Simulation summary

At the HSE06 hybrid DFT level, ordered InSe₀.₅S₀.₅ [P4/mmm] ((3+3) SL) shows an E_form of -0.43 eV/atom.
At the r2SCAN meta-GGA level, LaAg₂AlIn [I4mm] ((3+3) SL) shows an E_form of -0.38 eV/atom.
According to PET-OMAD-S (machine-learned potential), ordered Hf₀.₅Ti₀.₅V₂MoN₂ [Pmn2₁] ((2+2) SL) has a volume per atom of 11.6 A^3/atom.
According to DFT (PBEsol), ordered NbCo₂Al₀.₅Ga₀.₅ [P4/nmm] ((2+2) SL) has a mean density of states in a window of roughly ±0.4 eV centred on E_F of 0.529 states/eV per atom, a spin polarization near the Fermi level of 9.08 %, a maximum atom-resolved spin moment of 0.990 μ_B, a magneto-crystalline anisotropy energy per atom (positive values indicate an easy axis) of 0.001 meV per atom, a K_u of 0.014 MJ/m³ and a μ_orb of the most magnetic element of 0.035 μ_B.
According to vdW-DF-cx, HfScRu [Pmmm] ((1+1) SL) has a calculated E_g of 0.00 eV.
At the DFT (PBEsol) level, epsilon-Cu₃Sn [Pmmn] shows a mean density of states in a window of roughly ±0.4 eV centred on E_F of 0.265 states/eV per atom.
According to r2SCAN meta-GGA, D019 WIr₃ has a mean density of states in a window of roughly ±0.4 eV centred on E_F of 0.545 states/eV per atom.
At the r2SCAN+SOC level, D03 Fe₃Ga shows a net magnetization of 1.82 μB per atom.